orthorhombic Li₂GeO₃ (lithium metagermanate) (Cmc2₁), (100) surface plane, 4.8 Å film by PBE+D3(BJ) → electron affinity 2.05 eV
CaGeN2 (I-42d), (110) surface, 5.7 Å film by PBEsol+D3(BJ) → ionization potential 4.40 eV
rhombohedral ordered PbSe₀.₅Te₀.₅ (R3̄m), Vac_Se×, 28-atom cell, from the pure elements by DFT (r2SCAN) (remark: doubtful: it includes the strain energy of another functional's geometry) → formation energy 2.38 eV
trigonal WSeTe (P3̄m1) by r2SCAN+D3(BJ) → calculated smallest direct gap 1.387 eV